Computed values

## F-adsorbed W(100) (θ = 1.3 F/nm², initially adsorbate-free surface), cell area 0.80 nm²
rev-vdW-DF2//r2SCAN+rVV10 results
remark: r2SCAN+rVV10 missed its lab check on level shifts; r2SCAN+rVV10's magnetism here may be an artefact
work function (WF): 4.78 eV
change in work function from the unmodified surface: 0.21 eV

## orthorhombic nickel silicide NiSi (Pnma), unsupported (010) film with a thickness of 3 nm, made, slab of 18 atomic layers, ordered H adlayer (3.5 atoms/nm²) on the top surface
PBEsol on rescaled r2SCAN geometries results
remark: this method missed its lab check on elements' work functions
mean work function φ (upper and lower surfaces): 4.81 eV

## cubic Rh (Fm-3m), unsupported (110) film with a thickness of 2.96 nm, made, 22-layer slab
DFT-r2SCAN results
remark: this method missed its lab check on elements' work functions; magnetic here, unlike the bulk, perhaps spuriously
WF: 4.52 eV

## orthorhombic hafnium silicide HfSi₂ (Cmcm), unsupported (010) film with a thickness of 3.89 nm, made, 26 atomic planes, both surfaces ending in Si 2.10 Å above the adjacent Hf plane as cut
RPBE on rescaled r2SCAN geometries results
remark: this method missed its lab check on elements' work functions
WF: 5.13 eV

## AlCl* on Al/Cu-terminated θ-CuAl₂(101), A = 1.41 nm²
rev-vdW-DF2 results
remark: lies above a mixture of thinner and denser layers in rev-vdW-DF2
work function at an adsorbate density of 2.8 nm⁻²: 5.24 eV
layer-averaged Bader charge of the adsorbates at a surface density of 2.8 nm⁻²: 0.24 e

## HfN (Fm-3m), free-standing 0.68 nm thick (100) film, 3 atomic layers
PBEsol on rescaled r2SCAN geometries results
remark: this method missed its lab check on elements' work functions
WF: 2.26 eV

## TaSi2 (P6222), free-standing 1.75 nm thick (0001) film, 8 atomic layers
DFT-r2SCAN results
remark: this method missed its lab check on elements' work functions
WF: 4.20 eV